Simulation summary

* Ba2SrNBi (space group P4/mmm): AM05 bulk modulus K 40 GPa
* Al6N2PAs3 (space group P3m1): DFT-PBEsol bulk modulus K 91 GPa
* SnSbTe3 (space group P21/m): rVV10 bulk modulus K 34 GPa
* BeCd3TeS3 (space group R3m): HSE12 bulk modulus K 61 GPa
* LiCdInSe3 (space group Cm): MACE-MPA-0 (machine-learned potential) bulk modulus K 32 GPa
* TiSnS2Te2 (space group P3m1): HSE06+D3(BJ) bulk modulus K 42 GPa
* CdHgZnSe3 (space group Pmm2): Stillinger-Weber (force field) bulk modulus K 56 GPa
* Sb4S2TeSe3 (space group Pm): PET-MAD-S 1.6+D3(BJ) (machine-learned potential) bulk modulus K 23 GPa
* Ag2HgSiTe2Se2 (space group Pc): MACE-MPA-0 (machine-learned potential) bulk modulus K 37 GPa
* ZrTi2AlB (space group P4/mmm): PET-MAD-S 1.6 (machine-learned potential) bulk modulus K 123 GPa
* La2NiCuC (space group P4/mmm): DFT-PBEsol bulk modulus K 92 GPa
* Ra2SrHf2O7 (space group I4/mmm): PET-MAD-S 1.6 (machine-learned potential) bulk modulus K 120 GPa
* BaCaAuAg (space group F-43m): DFT-PBEsol bulk modulus K 40 GPa
* Al3PAs2 (space group Cmc21): GFN1-xTB (tight binding) bulk modulus K 68 GPa
* CaYCu4 (space group F-43m): MACE-MPA-0 (machine-learned potential) bulk modulus K 70 GPa
* Y4In2O (space group I4/mmm): DFT-PBEsol bulk modulus K 72 GPa
* TiIrP (space group F-43m): DFT-PBEsol bulk modulus K 203 GPa
* TlCu2Bi (space group Pmmn): HSEsol bulk modulus K 72 GPa
* CoPtNi2 (space group P4/mmm): SevenNet-0 (machine-learned potential) bulk modulus K 210 GPa
* Ba2SbAs3Bi2 (space group P1): PET-OMat-S (machine-learned potential) bulk modulus K 25 GPa
* YGaN2 (space group P3m1): DFT-PBEsol bulk modulus K 129 GPa
* CaAgCuSi2 (space group I-4m2): hybrid DFT (HSE06) bulk modulus K 85 GPa
* LaYCu2O4 (space group P-3m1), (1,1) superlattice: SevenNet-l3i5 (machine-learned potential) bulk modulus K 107 GPa
* Ba2TiGeO6 (space group Fm-3m): PET-OMat-S (machine-learned potential) bulk modulus K 157 GPa